Simulation summary

Compound	Space group	Method	Result
NaY(SeO₃)₂(110) surface	Pna2₁	r²SCAN	surface energy 0.34 J/m2
Ga₃SiCN₃	Pm	r2SCAN, of the electrons alone, at long wavelengths	birefringence 0.047; n 2.370
ordered Hf₀.₂₅Zr₀.₇₅N	Pm3̄m	PBEsol	electrical resistivity of a square nanowire 8 nm wide at 300 K 16.9 μΩ-cm
MnP-type RhSb	-	r2SCAN, with independent particles	k (film, λ = 365 nm) 2.10; optical constant n of the film at a wavelength of 365 nm 3.08
Ca₂AlTaO₆(101̄) surface	P2₁/c	r²SCAN	surface energy 1.57 J/m2
V₂AlC MAX phase	P6₃/mmc	r2SCAN, from the optical spectrum	plasma frequency of the conduction electrons 4.07 eV
Ba4N2Cl5	Immm	vdW-DF3-opt2	calculated density 3.98 g/cm^3; decomposition energy (negative if stable) 68 meV/atom
MgAl₂SiN₄	I4̄2m	rev-vdW-DF2	ΔEf -1.40 eV atom⁻¹